| Compound | Symmetry | Functional | E$_{mix}$ (ref. CdSe and CdS, both P63mc) [meV/atom] |
|---|---|---|---|
| ordered CdSe$_{0.5}$S$_{0.5}$ | Cm | PBEsol+D3 | 1.084 |